1. monoclinic Cu₄Zn₂SiGeSe₆Te₂ (Pm, no. 6): GGA-PBEsol theoretical band gap 0.00 eV